First-principles data

Q: What does r2SCAN give for Ni at the Σ9 (114)[1-10] symmetric tilt grain boundary in bcc Mo (substituting for Mo 1.9 Å from the boundary plane, one solute atom per 0.84 nm²) (remark: this method missed its lab check)?
A: The segregation energy ΔE_seg from a bulk Mo substitutional site (negative if bound) is -0.51 eV.